{"formula": "monoclinic Cu2HgGeTeSe3", "sg": "Cm, No. 8", "case": "hole-type charge carriers", "xc": "r2SCAN with spin–orbit coupling", "remark": "The undoped crystal's own electrons and holes change the coefficient by 10 μV/K or more up to 10¹⁹ per cm³ at 300 K, up to 10²⁰ at 600 K and up to 10²⁰ at 900 K, and the second set's often at heavier doping and lower temperature too. Those values, of which some even have their sign reversed, hang on the overlap, and on giving electrons and holes the same relaxation time. r2SCAN can close a real gap. HSE06 gives these bands a gap of 0.38 eV", "Seebeck coefficient α for a doping density of 1e+18/cm³ at 300 K [uV/K]": -38, "Seebeck coefficient α for a doping density of 1e+19/cm³ at 300 K [uV/K]": 23, "Seebeck coefficient α for a doping density of 1e+20/cm³ at 300 K [uV/K]": 115, "Seebeck coefficient α for a doping density of 1e+21/cm³ at 300 K [uV/K]": 56}
{"formula": "Ba3YB9O18", "sg": "P63/m", "case": "holes", "xc": "HSE06 with spin–orbit coupling", "remark": "The holes are so heavy that they may hop rather than move in bands, which the calculation assumes", "Seebeck coefficient α for a doping density of 1e+18/cm³ at 300 K [uV/K]": 706, "Seebeck coefficient α for a doping density of 1e+19/cm³ at 300 K [uV/K]": 508, "Seebeck coefficient α for a doping density of 1e+20/cm³ at 300 K [uV/K]": 310, "Seebeck coefficient α for a doping density of 1e+21/cm³ at 300 K [uV/K]": 117}
{"formula": "tetragonal CdZnSe2", "sg": "I-42d, No. 122", "case": "mobile electrons", "xc": "HSE06 with spin–orbit coupling", "Seebeck coefficient α for a doping density of 1e+18/cm³ at 300 K [uV/K]": -231, "Seebeck coefficient α for a doping density of 1e+19/cm³ at 300 K [uV/K]": -80, "Seebeck coefficient α for a doping density of 1e+20/cm³ at 300 K [uV/K]": -22}
{"formula": "defect chalcopyrite ZnAl2Se4", "case": "mobile electrons", "xc": "HSE06 with spin–orbit coupling", "Seebeck coefficient α for a doping density of 1e+18/cm³ at 300 K [uV/K]": -298, "Seebeck coefficient α for a doping density of 1e+19/cm³ at 300 K [uV/K]": -125, "Seebeck coefficient α for a doping density of 1e+20/cm³ at 300 K [uV/K]": -36}
{"formula": "cubic Pt3Bi2Se2", "sg": "I213, No. 199", "case": "hole-type charge carriers", "xc": "r2SCAN with spin–orbit coupling", "remark": "The undoped crystal's own electrons and holes change the coefficient by 10 μV/K or more up to 10²¹ per cm³ at 300 K, up to 10²¹ at 600 K and up to 10²¹ at 900 K, and the second set's often at heavier doping and lower temperature too. Those values, of which some even have their sign reversed, hang on the overlap, and on giving electrons and holes the same relaxation time. r2SCAN can close a real gap. HSE06 gives these bands no gap", "Seebeck coefficient α for a doping density of 1e+18/cm³ at 300 K [uV/K]": -7, "Seebeck coefficient α for a doping density of 1e+19/cm³ at 300 K [uV/K]": -7, "Seebeck coefficient α for a doping density of 1e+20/cm³ at 300 K [uV/K]": -7, "Seebeck coefficient α for a doping density of 1e+21/cm³ at 300 K [uV/K]": -7}
{"formula": "monoclinic Rb6Si2O7", "sg": "P21/c, No. 14", "case": "mobile electrons", "xc": "HSE06 with spin–orbit coupling", "Seebeck coefficient α for a doping density of 1e+18/cm³ at 300 K [uV/K]": -384, "Seebeck coefficient α for a doping density of 1e+19/cm³ at 300 K [uV/K]": -196, "Seebeck coefficient α for a doping density of 1e+20/cm³ at 300 K [uV/K]": -59}
{"formula": "HoNiSb", "sg": "F-43m", "case": "electrons", "xc": "DFT-HSE06", "Seebeck coefficient α for a doping density of 1e+18/cm³ at 300 K [uV/K]": -580, "Seebeck coefficient α for a doping density of 1e+19/cm³ at 300 K [uV/K]": -382, "Seebeck coefficient α for a doping density of 1e+20/cm³ at 300 K [uV/K]": -190, "Seebeck coefficient α for a doping density of 1e+21/cm³ at 300 K [uV/K]": -48}
{"formula": "orthorhombic SrCaSn2O6", "sg": "Pmn21, No. 31", "case": "hole-type charge carriers", "xc": "r2SCAN with spin–orbit coupling", "Seebeck coefficient α for a doping density of 1e+18/cm³ at 300 K [uV/K]": 693, "Seebeck coefficient α for a doping density of 1e+19/cm³ at 300 K [uV/K]": 495, "Seebeck coefficient α for a doping density of 1e+20/cm³ at 300 K [uV/K]": 300, "Seebeck coefficient α for a doping density of 1e+21/cm³ at 300 K [uV/K]": 131}
{"formula": "cubic YbPo", "sg": "Fm-3m, No. 225", "case": "mobile electrons", "xc": "r2SCAN with spin–orbit coupling", "remark": "The undoped crystal's own electrons and holes change the coefficient by 10 μV/K or more up to 10²⁰ per cm³ at 300 K, up to 10²¹ at 600 K and up to 10²¹ at 900 K, and the second set's often at heavier doping and lower temperature too. Those values hang on the overlap, and on giving electrons and holes the same relaxation time. r2SCAN can close a real gap. HSE06 gives these bands a gap of 0.45 eV", "Seebeck coefficient α for a doping density of 1e+18/cm³ at 300 K [uV/K]": -72, "Seebeck coefficient α for a doping density of 1e+19/cm³ at 300 K [uV/K]": -72, "Seebeck coefficient α for a doping density of 1e+20/cm³ at 300 K [uV/K]": -71, "Seebeck coefficient α for a doping density of 1e+21/cm³ at 300 K [uV/K]": -42}
{"formula": "Ag2HgGeS4", "sg": "I-42m", "case": "electrons", "xc": "HSE06 with spin–orbit coupling", "Seebeck coefficient α for a doping density of 1e+18/cm³ at 300 K [uV/K]": -260, "Seebeck coefficient α for a doping density of 1e+19/cm³ at 300 K [uV/K]": -98, "Seebeck coefficient α for a doping density of 1e+20/cm³ at 300 K [uV/K]": -27}
{"formula": "tetragonal AgGaAl4S8", "sg": "P-42m, No. 111", "case": "hole-type charge carriers", "xc": "HSE06 with spin–orbit coupling", "Seebeck coefficient α for a doping density of 1e+18/cm³ at 300 K [uV/K]": 650, "Seebeck coefficient α for a doping density of 1e+19/cm³ at 300 K [uV/K]": 452, "Seebeck coefficient α for a doping density of 1e+20/cm³ at 300 K [uV/K]": 254, "Seebeck coefficient α for a doping density of 1e+21/cm³ at 300 K [uV/K]": 71}
{"formula": "K3HSe2O8", "sg": "C2/c", "case": "electrons", "xc": "r2SCAN with spin–orbit coupling", "Seebeck coefficient α for a doping density of 1e+18/cm³ at 300 K [uV/K]": -428, "Seebeck coefficient α for a doping density of 1e+19/cm³ at 300 K [uV/K]": -235, "Seebeck coefficient α for a doping density of 1e+20/cm³ at 300 K [uV/K]": -80}
{"formula": "stannite CuZn2GaS4", "case": "hole-type charge carriers", "xc": "HSE06 with spin–orbit coupling", "Seebeck coefficient α for a doping density of 1e+18/cm³ at 300 K [uV/K]": 560, "Seebeck coefficient α for a doping density of 1e+19/cm³ at 300 K [uV/K]": 367, "Seebeck coefficient α for a doping density of 1e+20/cm³ at 300 K [uV/K]": 203, "Seebeck coefficient α for a doping density of 1e+21/cm³ at 300 K [uV/K]": 77}
{"formula": "monoclinic OsPS", "sg": "P21/c, No. 14", "case": "mobile electrons", "xc": "HSE06 with spin–orbit coupling", "Seebeck coefficient α for a doping density of 1e+18/cm³ at 300 K [uV/K]": -540, "Seebeck coefficient α for a doping density of 1e+19/cm³ at 300 K [uV/K]": -344, "Seebeck coefficient α for a doping density of 1e+20/cm³ at 300 K [uV/K]": -170, "Seebeck coefficient α for a doping density of 1e+21/cm³ at 300 K [uV/K]": -71}
{"formula": "cubic MgZn7Se8", "sg": "F-43m, No. 216", "case": "mobile electrons", "xc": "HSE06 with spin–orbit coupling", "Seebeck coefficient α for a doping density of 1e+18/cm³ at 300 K [uV/K]": -247, "Seebeck coefficient α for a doping density of 1e+19/cm³ at 300 K [uV/K]": -89, "Seebeck coefficient α for a doping density of 1e+20/cm³ at 300 K [uV/K]": -23}
{"formula": "rhombohedral Ba3V2S8", "sg": "R-3m, No. 166", "case": "hole-type charge carriers", "xc": "HSE06 with spin–orbit coupling", "Seebeck coefficient α for a doping density of 1e+18/cm³ at 300 K [uV/K]": 515, "Seebeck coefficient α for a doping density of 1e+19/cm³ at 300 K [uV/K]": 317, "Seebeck coefficient α for a doping density of 1e+20/cm³ at 300 K [uV/K]": 126, "Seebeck coefficient α for a doping density of 1e+21/cm³ at 300 K [uV/K]": 72}